r2SCAN on PBEsol geometries gives randomly distributed Al vacancies in Al3Ti [No. 139] (D022 structure, 6.2 per 100 lattice sites, or 8% of the Al sites) an approximate Ti share of the projected DOS at the Fermi level of 87 % and an approximate Al share of the projected DOS at the Fermi level of 13 %.